When NaLaO2 (space group I41/amd) is calculated with DFT-r2SCAN (remark: without LO-TO splitting), the highest optical phonon frequency at Γ is 373 cm^-1.
We ran DFT-r2SCAN on Ba2Ca(BO3)2 (space group C2/m, no. 12) (remark: without LO-TO splitting) and found that its highest optical phonon frequency at Γ is 1228 cm^-1.
We ran r2SCAN+rVV10 on BaCd2I2Br4 (space group I4/mmm) (remark: without LO-TO splitting) and found that its highest optical phonon frequency at Γ is 190 cm^-1.
When alpha-BaZr(PO4)2 (space group C2/m, no. 12) is calculated with DFT-r2SCAN (remark: without LO-TO splitting), the highest optical phonon frequency at Γ is 1191 cm^-1.
When TlICl2 (space group R-3m, no. 166) is calculated with r2SCAN+rVV10 (remark: without LO-TO splitting), the highest optical phonon frequency at Γ is 264 cm^-1.
When Li2ZnGe (space group F-43m) is calculated with DFT-r2SCAN (remark: without LO-TO splitting), the highest optical phonon frequency at Γ is 376 cm^-1.
When thallium thiocyanate (space group Pbcm, no. 57) is calculated with DFT-r2SCAN (remark: without LO-TO splitting), the highest optical phonon frequency at Γ is 2055 cm^-1.
When sodium metaphosphate (space group P2_1, no. 4) is calculated with r2SCAN+rVV10 (remark: without LO-TO splitting), the highest optical phonon frequency at Γ is 1284 cm^-1.
We ran DFT-HSE06 on Bi2ScGaO6 (space group R3, no. 146) (remark: without LO-TO splitting) and found that its highest optical phonon frequency at Γ is 697 cm^-1.
We ran r2SCAN+rVV10 on K4HfTe3Cl2 (space group P2_1/m, no. 11) (remark: without LO-TO splitting) and found that its highest optical phonon frequency at Γ is 189 cm^-1.
We ran DFT-r2SCAN on Sn3SeS2 (space group Pnma, no. 62) (remark: without LO-TO splitting) and found that its highest optical phonon frequency at Γ is 279 cm^-1.
When NbOBr3 (space group P-421m) is calculated with r2SCAN+rVV10 (remark: without LO-TO splitting), the highest optical phonon frequency at Γ is 619 cm^-1.